Simulation summary

Calculations on SiO2 (space group I41/amd) ((100) plane strained biaxially by +4.5%, remaining dimensions unchanged) with DFT (PBEsol) yield a mean NN distance of 1.785 Å, a minimum first-shell distance around Si of 1.777 Å and a largest Si–ligand distance in the first coordination shell of 1.872 Å.
With r2SCAN meta-GGA, we obtain for Ni2Al (space group P-3m1) (uniaxially strained by +4.5% along [11-20], zero transverse strain) a mean NN distance of 2.410 Å, a minimum first-shell distance around Ni of 2.387 Å and a largest Ni–ligand distance in the first coordination shell of 2.998 Å.
Calculations on NiFe (space group R-3m) (+1% uniaxial strain along [0001], other dimensions held) with DFT (PBEsol) yield a mean NN distance of 2.472 Å, a minimum first-shell distance around Fe of 2.472 Å and a largest Fe–ligand distance in the first coordination shell of 2.502 Å.
With DFT (PBEsol), we obtain for ordered Cd0.125Zn0.875O (space group Amm2) (at the lattice parameters of MgZn7O8) a mean NN distance of 1.956 Å and a mean Cd-site bond distance (CN = 4) of 2.144 Å.
Calculations on Hf2TiSe6 (space group P-3m1) ((11-20) plane strained biaxially by +2.4%, remaining dimensions unchanged) with PBE+D3(BJ) yield a mean NN distance of 2.635 Å, a minimum first-shell distance around Se of 2.585 Å and a largest Se–ligand distance in the first coordination shell of 2.675 Å.
With DFT (PBE), we obtain for ordered Cd0.5Zn0.5S0.5Se0.5 (space group P3m1) (at the lattice parameters of HgZnSSe) a mean NN distance of 2.490 Å and a mean Cd-site bond distance (CN = 4) of 2.617 Å.
With DFT (PBEsol), we obtain for AlP (space group P63mc) (at the lattice parameters of AlAs) a mean NN distance of 2.457 Å and a mean P-site bond distance (CN = 4) of 2.460 Å.
With DFT (PBE), we obtain for ordered GaSb0.75As0.25 (space group Cm) ((001) plane strained biaxially by +2%, remaining dimensions unchanged) a mean NN distance of 2.629 Å, a minimum first-shell distance around Sb of 2.662 Å and a largest Sb–ligand distance in the first coordination shell of 2.747 Å.
With PBE+D3(BJ), we obtain for ordered TiS0.4Se1.6 (space group P-3m1) (at the lattice parameters of Hf5S2Se8) a mean NN distance of 2.567 Å and a mean Ti-site bond distance (CN = 6) of 2.579 Å.
With DFT (PBE), we obtain for ordered YSc0.5Ga0.5N2 (space group R-3m) (at the lattice parameters of Y2ScInN4) a mean NN distance of 2.352 Å and a mean Ga-site bond distance (CN = 6) of 2.305 Å.
With DFT (PBE), we obtain for Ba3Cd2As4 (space group C2/m) (+1% biaxial strain in the (100) plane, other dimensions held) a mean NN distance of 2.938 Å, a minimum first-shell distance around Ba of 3.304 Å and a largest Ba–ligand distance in the first coordination shell of 4.095 Å.
With DFT (PBE), we obtain for HfZrGeSiO8 (space group I-4) (+1.6% biaxial strain in the (001) plane, other dimensions held) a mean NN distance of 1.817 Å, a minimum first-shell distance around O of 1.687 Å and a largest O–ligand distance in the first coordination shell of 1.804 Å.
With DFT (PBEsol), we obtain for K2SnO3 (space group Pnma) ((100) plane strained biaxially by +4.5%, remaining dimensions unchanged) a mean NN distance of 2.271 Å, a minimum first-shell distance around K of 2.773 Å and a largest K–ligand distance in the first coordination shell of 3.165 Å.
Calculations on GaInAlN3 (space group Imm2) (at the lattice parameters of ScInAlN3) with DFT (PBEsol) yield a mean NN distance of 2.105 Å and a mean Ga-site bond distance (CN = 6) of 2.200 Å.
Calculations on BaTe3 (space group P-421m) with DFT (PBEsol) (remark: doubtful) yield a mean NN distance of 3.141 Å and a minimum first-shell distance around Te of 2.997 Å.
Calculations on a freestanding sheet of CoBr2 with DFT (PBEsol) yield a mean NN distance of 2.533 Å, a z_max − z_min of the atomic positions of 2.859 Å, a lattice parameter along the a axis of 3.622 Å and a mean Br-site bond distance (CN = 3) of 2.533 Å.
With PBE+D3(BJ), we obtain for Sb2Se3 (space group Pnma) (uniaxially strained by +3% along [010], zero transverse strain) a mean NN distance of 2.692 Å, a minimum first-shell distance around Sb of 2.634 Å and a largest Sb–ligand distance in the first coordination shell of 3.156 Å.
Calculations on LuScTa2O8 (space group P2) (uniaxially strained by +2.25% along [001], zero transverse strain) with DFT (PBE) yield a mean NN distance of 1.990 Å, a minimum first-shell distance around Lu of 2.203 Å and a largest Lu–ligand distance in the first coordination shell of 2.300 Å.
Calculations on a freestanding sheet of PbTe with DFT (PBEsol) yield a mean NN distance of 2.988 Å, a z_max − z_min of the atomic positions of 3.317 Å, a lattice parameter along the a axis of 4.551 Å and a mean Te-site bond distance (CN = 5) of 3.186 Å.
Calculations on ZrSiO4 (space group C2) (at the lattice parameters of GeSiO4) with DFT (PBE) yield a mean NN distance of 1.706 Å and a mean Zr-site bond distance (CN = 4) of 1.948 Å.
Calculations on SnMgSSe (space group Pmm2) (at the lattice parameters of PbMgSSe) with r2SCAN meta-GGA yield a mean NN distance of 2.610 Å and a mean Sn-site bond distance (CN = 4) of 2.870 Å.
Calculations on SrFeCO2 (space group P4/mmm) (uniaxially strained by +1.5% along [001], zero transverse strain) with DFT (PBE) yield a mean NN distance of 2.099 Å, a minimum first-shell distance around Sr of 2.743 Å and a largest Sr–ligand distance in the first coordination shell of 2.862 Å.
With DFT (PBEsol), we obtain for Co10Pd5Ni (space group Pm) (uniaxially strained by +2% along [001], zero transverse strain) a mean NN distance of 2.464 Å, a minimum first-shell distance around Pd of 2.530 Å and a largest Pd–ligand distance in the first coordination shell of 2.703 Å.
Calculations on CuAl2O4 (space group Fd-3m) (at the lattice parameters of CuGa2O4) with DFT (PBEsol) yield a mean NN distance of 1.972 Å and a mean Al-site bond distance (CN = 6) of 1.963 Å.